## polar orthorhombic (Pca21) ZrO2, (011) film at -2% biaxial strain, uniform polarization reversal with the polar and spacer layers swapping roles
LDA results
remark: not checked against measurements
ΔE$_{sw}$ (switching barrier): 30.4 meV per formula unit
spontaneous polarisation along c, taken as half the switched charge: 59.8 μC cm⁻²